At the DD-RSH-CAM level, molybdenum at the cadmium position (MoCd) in zinc-blende cadmium(II) telluride shows an emission width at 300 K (hole capture at charge 0) of 0.29 eV.
At the hybrid DFT (HSE06) level, barium at the indium position (BaIn) in ordered In0.125Al0.875N (Cm) (alloy with ordered site occupancies) (remark: not checked against measurements) shows an emission width at 300 K (electron capture at charge 0) of 0.58 eV.
According to DD-RSH-CAM, palladium at the cadmium position (PdCd) in cubic cadmium monosulfide (F-43m) has an emission width at 300 K (hole capture at charge -1) of 0.33 eV.
At the hybrid DFT (HSE06) level, bismuth at the selenium position (BiSe) in zinc-blende ZnSe (remark: not checked against measurements) shows an emission width at 300 K (hole capture at charge -1) of 0.32 eV.
At the hybrid DFT (HSE06) level, Cr on In's site in InAl3As4 (P-43m) (an ordered alloy) (remark: this method missed its lab check on levels) shows an emission width at 300 K (electron capture at charge 0) of 0.25 eV.
At the DD-RSH-CAM level, lithium at the silicon position (LiSi) in silicon carbodiimide nitride (Aea2) shows an emission width at 300 K (electron capture at charge -2) of 0.73 eV.
At the hybrid DFT (HSE06) level, Fe on Zn's site in MgZn7Se8 (F-43m) (an ordered alloy, on the 24g site with 4 Se neighbours at a mean 2.46 Å) (remark: this method missed its lab check on levels) shows an emission width at 300 K (electron capture at charge +1) of 0.29 eV.
According to hybrid DFT (HSE06), ruthenium at the gallium position (RuGa) in ordered Ga0.25Al0.75P (P-43m) (alloy with ordered site occupancies) has an emission width at 300 K (electron capture at charge +1) of 0.27 eV.
At the DD-RSH-CAM level, copper at the hafnium position (CuHf) in CdI2-type hafnium(IV) sulfide (remark: a lower state may be missing; a charge may not be stable; this method missed its lab check on levels) shows an emission width at 300 K (electron capture at charge -1) of 0.35 eV.
At the DD-RSH-CAM level, nickel in an interstitial position (Ni_i) in α-quartz germanium(IV) oxide (remark: a lower state may be missing; this method missed its lab check on levels) shows an emission width at 300 K (hole capture at charge +1) of 0.75 eV.
At the hybrid DFT (HSE06) level, Bi on Al's site in GaAl7N8 (Cm) (an ordered alloy, on the 4b site with 4 N neighbours at a mean 1.89 Å) shows an emission width at 300 K (electron capture at charge +1) of 0.58 eV.
At the hybrid DFT (HSE06) level, tin at the sulfur position (SnS) in cubic zinc monosulfide shows an emission width at 300 K (electron capture at charge +1) of 0.41 eV.
According to DD-RSH-CAM, Co on Sc's site in cubic Sc2O3 (Ia-3) (on the 8a site with 6 O neighbours at a mean 2.12 Å) (remark: this method missed its lab check on levels) has an emission width at 300 K (electron capture at charge 0) of 0.76 eV.
According to hybrid DFT (HSE06), N on O's site in HfSiO4 (I41/amd) (remark: not checked against measurements) has an emission width at 300 K (electron capture at charge 0) of 0.78 eV.
At the hybrid DFT (HSE06) level, Fe on Zn's site in MgZnO2 (Pmc21) (an ordered alloy) (remark: this method missed its lab check on levels) shows an emission width at 300 K (hole capture at charge 0) of 0.69 eV.
At the DD-RSH-CAM level, cerium at the boron position (CeB) in Al7BN8 (Cm) (alloy with ordered site occupancies) (remark: not checked against measurements) shows an emission width at 300 K (electron capture at charge +1) of 0.69 eV.
At the hybrid DFT (HSE06) level, bismuth at the selenium position (BiSe) in alpha-diarsenic triselenide (4e position, CN = 2 (As), average neighbour distance 2.45 Å) (remark: not checked against measurements) shows an emission width at 300 K (hole capture at charge -1) of 0.20 eV.
At the hybrid DFT (HSE06) level, manganese in an interstitial position (Mn_i) in ordered AlSb0.5As0.5 (P-4m2) (alloy with ordered site occupancies) (remark: a lower state may be missing; this method missed its lab check on levels) shows an emission width at 300 K (hole capture at charge +1) of 0.25 eV.
According to hybrid DFT (HSE06), Sb on In's site in InAlP2 (P-4m2) has an emission width at 300 K (electron capture at charge +2) of 0.32 eV.
At the hybrid DFT (HSE06) level, Re on Cd's site in wurtzite CdSe (P63mc) shows an emission width at 300 K (electron capture at charge +2) of 0.26 eV.
According to DD-RSH-CAM, potassium at the calcium position (KCa) in cubic calcium difluoride (remark: this method missed its lab check on levels) has an emission width at 300 K (electron capture at charge 0) of 1.20 eV.
According to DD-RSH-CAM, vanadium (V, which isn't a vacancy) on Al's site in zinc-blende AlP (F-43m) (remark: this method missed its lab check on levels) has an emission width at 300 K (hole capture at charge -1) of 0.30 eV.
According to hybrid DFT (HSE06), cobalt in an interstitial position (Co_i) in rhombohedral barium metatitanate (R3m) (remark: a lower state may be missing; this method missed its lab check on levels) has an emission width at 300 K (electron capture at charge +3) of 0.61 eV.
According to DD-RSH-CAM, copper at the zinc position (CuZn) in ordered ZnSe0.25S0.75 (P-43m) (alloy with ordered site occupancies) (remark: this method missed its lab check on levels) has an emission width at 300 K (hole capture at charge -1) of 0.29 eV.
At the DD-RSH-CAM level, Rh on Nb's site in B-Nb2O5 (C2/c) shows an emission width at 300 K (hole capture at charge -2) of 0.67 eV.